## CaIn<sub>2</sub>LaPt<sub>4</sub> [#187]
HISS results
calculated E<sub>gap</sub>: 0.00 eV

## Au<sub>2</sub>BiSr<sub>2</sub>, (110)-oriented slab, about 14 Å thick (on the ordered crystal's own axes), with Ca for the outermost Sr
HSE06 results
remark: doubtful
E<sub>vac</sub> − E<sub>F</sub>: 2.97 eV

## Al<sub>3</sub>As<sub>2</sub>GaSb<sub>2</sub> [#35]
PET-MAD-S 1.6 (machine-learned potential) results
G<sub>VRH</sub>: 33.23 GPa
VRH-averaged elastic modulus E: 83.69 GPa
highest zone-center phonon frequency of the computed cell: 352.1 cm-1
enthalpy of mixing ΔH<sub>mix</sub> from the P-43m end members Al<sub>3</sub>GaSb<sub>4</sub> and Al<sub>3</sub>GaAs<sub>4</sub>: 32.83 meV/atom
Poisson's ratio (Hill): 0.259
hardness (Vickers, empirical estimate): 5.018 GPa

## Br<sub>3</sub>Cu<sub>2</sub>HgI [#1], neutral antisite bromine on the iodine sublattice, 35-atom cell, from the pure elements
HSE06 results
remark: doubtful: it includes the strain energy of another functional's geometry
E<sub>f</sub>: -0.19 eV

## Ta<sub>3</sub>Te<sub>2</sub> [#139], two-dimensional structure, 1 layer
r2SCAN+D3(BJ) results
formation energy per atom: -0.18 eV atom⁻¹

## zeta′-Au<sub>5</sub>Sn, bismuth on the tin site, 1 in 4
r2SCAN results
remark: doubtful: the k-mesh, or the interpolation on it, may be too coarse
cell parameter a: 5.190 Å
c: 14.40 Å

## (110) HLaO surface [#216], 7.9 Å film
r2SCAN+rVV10 results
surface energy σ: 0.96 J/m2

## (100) CdMgO<sub>4</sub>Zn<sub>2</sub> surface [#119], 6.6 Å film
r2SCAN+D3(BJ) results
valence band maximum below the vacuum level: 4.65 eV

## (100) Al<sub>2</sub>InNP<sub>2</sub> surface [#119], 3.7 Å film
r2SCAN results
EA: 3.60 eV

## (100) BrK<sub>3</sub>O surface [#127], 7.3 Å film
PBEsol results
calculated min. direct gap: 1.073 eV

## GaLaNPd [#129], neutral antisite gallium on the palladium sublattice, 32-atom cell
PBEsol results
density of states N(E) averaged over approximately E<sub>F</sub> ± 0.4 eV: 0.333 states/eV per atom

## Ga<sub>5</sub>InP<sub>6</sub> [#25], neutral missing phosphorus atom (site 1 of 4), 24-atom cell, from the pure elements
HSE06 results
remark: doubtful: it includes the strain energy of another functional's geometry
E<sub>f</sub>: 3.91 eV

## (010) Mo<sub>3</sub>Nb<sub>2</sub>Ti surface [#35], 9.0 Å film
PBEsol results
density of states N(E) averaged over approximately E<sub>F</sub> ± 0.2 eV: 1.157 states/eV per atom

## Ba3Ti2MnO9 [P-3m1], neutral Mn-on-Ti antisite, 45-atom cell
vdW-DF2 results
net spin magnetisation per cell: 12 μ_B
maximum spin magnetic moment on a single atom: 2.518 μ_B

## La<sub>2</sub>RuSi [#160], neutral interstitial ruthenium, 28-atom cell
rev-vdW-DF2 results
remark: doubtful: the average over energy may be far from the value at the Fermi level itself, and can even change the other way
density of states N(E) averaged over approximately E<sub>F</sub> ± 0.4 eV: 0.945 states/eV per atom

## IrPt<sub>4</sub>Sc<sub>5</sub> [#123]
r2SCAN results
density of states N(E) averaged over approximately E<sub>F</sub> ± 0.4 eV: 0.565 states/eV per atom